Calculated properties

When perovskite BaTiO3 with 2 Nd for Ba and 1 Ba vacancy in 8 formula units (lowest arrangement found, stress-free, space group P4mm, pseudocubic axes a ≤ b ≤ c) is calculated with PBEsol (remark: the same calculation in PBEsol on the r2SCAN+rVV10 structure missed its lab check), the ε∞ along a is 6.39, the optical dielectric constant along the b axis is 6.39 and the ε∞ along c is 5.78.
When perovskite SrZrO3 with 2 Sn for Zr in 8 formula units (one quasi-random cell, stress-free, space group P21/m, pseudocubic axes a ≤ b ≤ c) is calculated with PBEsol (remark: the same calculation in PBEsol on the r2SCAN+rVV10 structure missed its lab check), the ε∞ along a is 4.54, the optical dielectric constant along the b axis is 4.58 and the ε∞ along c is 4.58.
When Ca-doped rock-salt BaO (4 Ca replacing Ba in 16 formula units) (one SQS realization, zero-stress geometry, s.g. P1, a ≤ b ≤ c in pseudocubic notation) is calculated with PBEsol on r²SCAN+rVV10 geometries (remark: this method missed its lab check), the ε∞ along a is 4.26, the optical dielectric constant along the b axis is 4.25 and the ε∞ along c is 4.26.
We ran PBEsol on r²SCAN+rVV10 geometries on perovskite BaTiO3 with 1 Y for Ti and 1 interstitial H in 8 formula units (lowest arrangement found, stress-free, space group P1, pseudocubic axes a ≤ b ≤ c) (remark: this method missed its lab check) and found that its ε∞ along a is 5.44, its optical dielectric constant along the b axis is 5.31 and its ε∞ along c is 5.17.
We ran PBEsol on rock-salt MgO with 1 Zn for Mg in 16 formula units (stress-free, space group Im-3m, pseudocubic axes a ≤ b ≤ c) (remark: the same calculation in PBEsol on the r2SCAN+rVV10 structure missed its lab check) and found that its ε∞ along a is 3.28, its optical dielectric constant along the b axis is 3.28 and its ε∞ along c is 3.28.
When TiO2 (anatase, 16 f.u.) with Ti partially replaced by 1 Be and 1 W (most stable configuration found, fully relaxed cell, P1 symmetry, ideal anatase axes with a ≤ b) is calculated with LDA (remark: the same calculation in PBEsol on the r2SCAN+rVV10 structure missed its lab check), the ε∞ along a is 6.64, the optical dielectric constant along the b axis is 6.56 and the ε∞ along c is 6.02.
When perovskite BaTiO3 with 4 La for Ba and 4 Al for Ti in 8 formula units (one quasi-random cell, stress-free, space group Cc, pseudocubic axes a ≤ b ≤ c) is calculated with LDA (remark: the same calculation in PBEsol on the r2SCAN+rVV10 structure missed its lab check), the ε∞ along a is 5.51, the optical dielectric constant along the b axis is 5.51 and the ε∞ along c is 5.52.
When a coherent, periodic (001) multilayer of perovskite-phase SrTiO3 and SrHfO3 (1/3 period, free-standing, monoclinic Pc, apc ≤ bpc) is calculated with PBEsol on r²SCAN+rVV10 geometries (remark: this method missed its lab check), the ε∞ along a is 4.64, the optical dielectric constant along the b axis is 4.64 and the ε∞ along c is 4.73.